Simulation summary

## WTe$_2$S$_2$O$_{15}$ (P-1)
r2SCAN+D4 results
volume: 12.5 Å³/atom